Compound & Symmetry & Case & Functional & Result \\
\hline
Pt3Ni2In & P4/mmm & on the lattice of Pt3Ni2Au & PBEsol+SOC & DOS near E$_F$ (about ±0.2 eV) 1.127 states/eV per atom; maximum spin magnetic moment on a single atom 0.561 μB; maximum absolute local orbital moment 0.073 μB \\
tetragonal NiFeHf$_4$ & #123 & - & AM05 & DOS near E$_F$ (about ±0.2 eV) 1.075 states/eV per atom \\
tetragonal Nb$_6$VTi & #123 & - & hybrid DFT (HSE06) & DOS near E$_F$ (about ±0.2 eV) 1.294 states/eV per atom \\
Cu3Pt & Pmm2 & - & MS-PBEl & DOS near E$_F$ (about ±0.2 eV) 0.346 states/eV per atom; average electron speed at the Fermi level 6.167 10⁵ m/s \\
MgLaPdAg & R3m & - & DFT (r2SCAN) & DOS near E$_F$ (about ±0.2 eV) 0.551 states/eV per atom; average electron speed at the Fermi level 5.349 10⁵ m/s; free-carrier plasma energy averaged over all directions 4.562 eV; bare in-plane plasma frequency ω$_p$,ab 5.152 eV; unscreened plasma frequency along c 3.056 eV; direction-averaged resistivity scaling figure of merit (ρ$_{0λ}$) 14.63 10⁻¹⁶ Ω m² \\
orthorhombic NiZr$_2$Sb & #38 & - & hybrid DFT (HSE06) & DOS near E$_F$ (about ±0.2 eV) 0.594 states/eV per atom; average electron speed at the Fermi level 3.465 10⁵ m/s; isotropic shear modulus μ (Hill approximation) 63.53 GPa; polycrystalline Young's modulus (Hill) 164.7 GPa; VRH Poisson's ratio 0.296; longitudinal wave velocity of the polycrystalline aggregate 5.336 km s⁻¹ \\
PdO2F & C2221 & - & hybrid DFT (HSE06) & DOS near E$_F$ (about ±0.2 eV) 0.432 states/eV per atom \\
Zn2CdS2Se & P3m1 & - & DFT (r2SCAN) & DOS near E$_F$ (about ±0.2 eV) 0.101 states/eV per atom \\
tetragonal Cu$_3$Ta & #139 & same cell size and shape as TaNi$_3$ & r2SCAN+rVV10 & DOS near E$_F$ (about ±0.2 eV) 0.586 states/eV per atom; average electron speed at the Fermi level 3.823 10⁵ m/s \\
tetragonal InTaMg$_2$ & #123 & - & SOGGA11 & DOS near E$_F$ (about ±0.2 eV) 0.422 states/eV per atom; average electron speed at the Fermi level 4.761 10⁵ m/s; isotropic shear modulus μ (Hill approximation) 45.78 GPa; polycrystalline Young's modulus (Hill) 113.0 GPa; elastic stiffness c11 126.4 GPa; elastic stiffness c12 57.25 GPa \\
monoclinic CoMnP$_4$ & #10 & - & r2SCAN+rVV10 & DOS near E$_F$ (about ±0.2 eV) 0.145 states/eV per atom; spin polarization ratio near the Fermi energy -36.17 %; maximum spin magnetic moment on a single atom 0.706 μB \\
Ni3Al2Si & P4/mmm & - & DFT-PBEsol & DOS near E$_F$ (about ±0.2 eV) 0.336 states/eV per atom; isotropic shear modulus μ (Hill approximation) 73.47 GPa; polycrystalline Young's modulus (Hill) 194.5 GPa; elastic stiffness c11 233.2 GPa; elastic stiffness c12 162.2 GPa; elastic stiffness c13 158.3 GPa \\